First-principles data

CoNiSi<sub>4</sub> (No. 166), neutral missing cobalt atom (v<sub>Co</sub>), simulation box of 24 atoms by LDA → average DOS within approximately ±0.4 eV of the Fermi level 0.273 states/eV per atom
ordered SrSe<sub>0.75</sub>S<sub>0.25</sub> (No. 221) by PET-OMAD-S+D3(BJ) (machine-learned potential) → compression modulus 50 GPa
ordered Ge<sub>0.5</sub>Si<sub>0.5</sub>O<sub>2</sub> (No. 4) by BLYP → m<sub>e</sub>* 0.65 m_0
Heusler Ni<sub>2</sub>MnSn, (110) surface plane, 6.4 Å thin film by LDA → workfunction 4.61 eV
ordered In<sub>0.5</sub>Ga<sub>0.5</sub>As<sub>0.25</sub>P<sub>0.75</sub> (No. 42) by PBEsol → crystal density 4.789 g cm⁻³, mean nearest-neighbour distance 2.428 Å, a-axis lattice constant 8.039 Å, unit-cell edge length b 8.066 Å, lattice constant c 11.48 Å, As–neighbour distance averaged over the 4 closest atoms 2.528 Å
ordered Cd<sub>0.5</sub>Zn<sub>0.5</sub>Se (No. 115), neutral missing cadmium atom (v<sub>Cd</sub>), simulation box of 32 atoms by LDA → mean radial shift ⟨Δr⟩ of the defect's first neighbours (negative if inward) -0.253 Å, largest atomic shift in the host crystal 0.271 Å
ordered SnS<sub>0.5</sub>Se<sub>0.5</sub> (No. 166), neutral missing tin atom (v<sub>Sn</sub>), 28-atom simulation cell, with respect to the elemental phases by MACE-MPA-0 (machine-learned potential) → energy of formation 0.36 eV
LiAg<sub>2</sub> (No. 164), (0001) surface plane, 6.8 Å thin film by PBE → mean nearest-neighbour distance 2.733 Å, slab thickness between the outermost nuclei 4.294 Å, closest atom–atom distance 2.733 Å
SiGe (Iba2) by PBE (remark: doubtful: it includes the strain energy of another functional's geometry) → ΔH<sub>f</sub> 0.18 eV atom⁻¹
YSc<sub>2</sub>AlN<sub>4</sub> (No. 160) by LDA → single-crystal elastic constant C44 141.6 GPa
WCrTe4 (P-6m2), neutral Te interstitial, 24-atom cell by PBE → average DOS within approximately ±0.4 eV of the Fermi level 0.363 states/eV per atom, net magnetic moment of the simulation cell (spin only) 0.000 μB, maximum local spin moment 0.000 μB
Nb<sub>2</sub>CN (No. 59), neutral carbon-on-nitrogen antisite (C<sub>N</sub>), 32-atom simulation cell, with respect to the elemental phases by r²SCAN (remark: doubtful: it includes the strain energy of another functional's geometry) → energy of formation 0.91 eV
ordered GaSe<sub>0.5</sub>S<sub>0.5</sub> (No. 164), isolated sheet, 4 monolayers by PBEsol+D3(BJ) → IP 5.28 eV
CoPtSi2 (P21), (001) surface, 4.8 Å film by PBE → mean nearest-neighbour distance 2.348 Å, slab thickness between the outermost nuclei 2.882 Å, closest atom–atom distance 2.311 Å
In<sub>2</sub>AlSb<sub>2</sub>As (No. 44), (010) surface plane, 19.9 Å thin film by PBE → EA 3.99 eV
Hf<sub>2</sub>TiN<sub>3</sub> (No. 71), (001) surface plane, 4.7 Å thin film by rev-vdW-DF2 → average DOS within approximately ±0.2 eV of the Fermi level 0.730 states/eV per atom